wurtz-kesterite Ag2FeSiS4 (011) surface, a half layer of Ag termination above S, from the bulk band edges; r2SCAN meta-GGA; electron affinity (EA) 4.7 eV
Cu10Hg3Zn2Sn5S20 in C2, (11-4) surface, ending in Cu10S10 over Hg3Zn2Sn5S10; r2SCAN meta-GGA; E_vac − EF 5.7 eV
rhombohedral La-Pt compound La3Pt4 in R-3, neutral missing Pt atom (V_Pt), Wyckoff position 3b (0, 0, 0.5), in the Pt-rich limit; r2SCAN meta-GGA; E_form 1.6 eV
triclinic C10H18Cu2N4O10 (010) surface in P-1, a half layer of H termination above a half layer of H and O, from the bulk band edges; HSE06 hybrid DFT; ionization potential (IP) 6.5 eV
orthorhombic barium indium phosphide (Ba2In5P5) in Pnma, O at the P position (O_P), 4c site (0.38, 0.25, 0.51); r2SCAN+rVV10 with HSE06 band edges; transition level (+1/-1) above Ev 0.38 eV; transition level (+1/-1) below Ec 0.48 eV
orthorhombic Sc3Se2S (011) surface in Immm, Se termination above Sc; r2SCAN meta-GGA; E_vac − EF 4.4 eV
cubic nickel cobalt sulfide (NiCo5S8) in F-43m, (111) surface plane, Co termination above Ni; r2SCAN meta-GGA; E_vac − EF 4.1 eV
monoclinic ordered Zr0.5Ti0.5O2 in P2/c, interstitial H (H_i), under the most favorable growth conditions for the defect; r2SCAN with HSE06 band edges; E_form at the VBM (q = +1) -2.05 eV; E_form at the VBM (q = -1) 5.97 eV